Computed values

We ran GGA-PBEsol on the band of the antisymmetric Si-O stretch of O bonded to two Si (one mode per cell) at the reacting site before the step O-SiMe3* + AlMe2(OiPr) → O-AlMe(OiPr)* + SiMe4 (earlier: SiMe3(NMe2) binds at O-H and loses NMe2 as HNMe2) on α-cristobalite SiO2(101) with 4.9 single silanols per nm² (1.6 nm² cell) (remark: not checked against measurements; rough, from few k-points) and found that its infrared intensity per cell, sum of the two in-plane polarizations is 12 km/mol.